1. Ge₃SiO₈ (#14): r²SCAN formation enthalpy -2.07 eV per atom